compound	space group	system	functional	remark	density of states within about 0.4 eV of the Fermi level [states/eV per atom]
monoclinic Ge$_{3}$SiC	Cm	Al at the Si position (next to 1 C), 16.7% Al-doped	GFN1-xTB (tight binding)	-	0.110
rhombohedral W$_{3}$Mo$_{3}$RuIr	R3	-	AM05	-	1.022
trigonal Ca$_{3}$LaZn$_{8}$	P3	neutral Ca-site vacancy (next to 1 Ca, 3 La and 12 Zn), calculated in a cell of 36 atoms	DFT-PBEsol	-	0.516
tetragonal TiNiAl$_{5}$	P4/mmm	-	DFT (LDA)	-	0.492
tetragonal MgRu$_{2}$Al$_{3}$	P4/mmm	Pb at the Mg position, 1/9 substitution	r2SCAN+rVV10	-	0.234
hexagonal ordered Hf$_{0.5}$Zr$_{0.5}$N	P$\bar{6}$m2	C at the N position, 5.56% C-doped	v2-sregTM	-	0.256
MgSc2Al9	P4/mmm	neutral Sc vacancy, 48-atom cell	r2SCAN+D3(BJ)-ATM	-	0.327
orthorhombic Sr$_{2}$Ag	Pnma	-	vdW-DF3-opt1	-	0.802
Ca2Nb3O8	C2/m	Bi substituting for Nb (site 2 of 2), 1 in 6	DFT-HSE06	doubtful: the average over energy may be far from the value at the Fermi level itself, and can even change the other way	0.076
tetragonal ScZnIn$_{2}$	P4/mmm	neutral In-site vacancy, calculated in a cell of 32 atoms	DFT-PBEsol	-	0.461
Sr2Ti2Bi2OF2	Fmmm	Se substituting for Bi, 1 in 8	HSE12	doubtful: the cells may differ in a second way, such as a distortion that only some of them made, so their differences needn't come from the stated change	0.122
monoclinic Sr$_{10}$Si$_{10}$O	C2/m	Ca at the Sr position (14-fold site), 1/20 substitution	r2SCAN+D3(BJ)+SOC	-	0.283
tetragonal LaZnSi	I4$_{1}$md	neutral interstitial H atom, calculated in a cell of 30 atoms	DFT-r2SCAN	-	0.512
Sr2AuAg3Al4	P-4m2	neutral Al vacancy (site 2 of 3), 30-atom cell	DFT-HSE06	-	0.423
tetragonal HfNb$_{2}$Al$_{2}$	P4/mbm	Hg at the Al position, 1/12 substitution	rVV10	-	0.708
tetragonal SrIr$_{2}$Si$_{2}$	I4/mmm	neutral Ir-site vacancy, calculated in a cell of 25 atoms	DFT-PBEsol	-	0.332
delta-Al$_{3}$Ni$_{2}$	-	Li at the Al position (6-fold site), 1/18 substitution	AM05	-	0.328
LaScGa2	P4/mmm	Li substituting for Ga, 25% Li	optPBE-vdW	-	0.728
rhombohedral La$_{3}$InO	R$\bar{3}$m	Tl at the In position, 1/7 substitution	optB88-vdW	-	0.736
trigonal Nb$_{3}$VGa$_{2}$C$_{2}$	P3m1	Al at the Ga position (next to 6 Ga, 3 Nb and 3 V), 1/8 substitution	DFT-PBEsol	-	0.447
rhombohedral Mg$_{3}$Ag$_{4}$Al	R$\bar{3}$m	neutral Ag-site vacancy (next to 6 Ag, 1 Al and 7 Mg), calculated in a cell of 32 atoms	DFT-HSE06	-	0.245
triclinic Ta$_{3}$WMo$_{8}$	P1	neutral Ta-site vacancy (site 1 of 3), calculated in a cell of 24 atoms	DFT-PBEsol	-	0.672
rhombohedral Zr$_{2}$V$_{3}$Cr	R$\bar{3}$m	Hf at the Zr position, 1/8 substitution	DFT-HSE06	-	0.793
trigonal Ca$_{3}$ZnAl$_{3}$Sn$_{2}$	P31m	-	r2SCAN-L	-	0.322